Calculated properties

Compound & Symmetry & Functional & Remark & Magnetic moment [μB per atom] \\
\hline
B1 Se3 W1 & No. 160 & HSE06+D3 & - & 0.0 \\
Al4 Ir2 Re1 & No. 141 & revTPSS & - & 0.0 \\
Ba1 La2 Sb2 & No. 127 & r²SCAN & - & 0.0 \\
Ge2 Hf1 O7 Sr1 & No. 5 & r2SCAN+rVV10 & - & 0.0 \\
Gd7 O20 Ti5 & No. 26 & r²SCAN & the magnetic order is undecided & 0.0 \\
Sb1 Se3 Y3 & No. 214 & r2SCAN+rVV10 & - & 0.0 \\
O5 Si2 Sn1 & No. 14 & HSE & - & 0.0 \\
B2 Mg1 N2 & No. 166 & r2SCAN+rVV10 & - & 0.0 \\
PdV2F12 & P-1 & r2SCAN+U+rVV10 & - & 0.0 \\
Ga2 Ge2 O7 & No. 2 & r²SCAN & - & 0.0 \\
B1 Mo1 O3 & No. 167 & r2SCAN+U & - & 0.0 \\
As1 La1 Li4 Na2 Sb2 & No. 160 & r2SCAN+rVV10 & - & 0.0 \\
Ti2PS2 & R-3m & r²SCAN & - & 0.0 \\
Mg1 Si1 Te3 & No. 2 & GGA-PBEsol & - & 0.0 \\
In2 Se2 Te1 & No. 5 & r2SCAN+rVV10 & - & 0.0 \\
Hf6 Rb1 S32 Sc13 & No. 10 & r2SCAN+rVV10 & - & 0.0 \\